Computed values

We ran HSE06 + one-dimensional multiphonon theory on Hf-site Na in m-HfO2 (μ_tot(q = -1) = 0 μB, μ_tot(q = -2) = 1 μB) (remark: one charge is never the lowest (negative U); the carrier changes its orbital on the way; one vibration describes it poorly; from an extrapolated curve; such values missed their lab check badly, and real capture can be far faster) and found that its direct multiphonon-emission cross section for conduction-band electron capture at 300 K, q = -1 is 3.2e-17 cm², its direct multiphonon-emission cross section for conduction-band electron capture at 150 K, q = -1 is 5.9e-18 cm², its direct multiphonon-emission cross section for conduction-band electron capture at 450 K, q = -1 is 7.8e-17 cm², its Cn (300 K, direct multiphonon capture, defect charge q = -1 before capture) is 3e-10 cm³/s and its activation energy of the electron capture cross-section near 300 K, charge state -1 is 0.06 eV.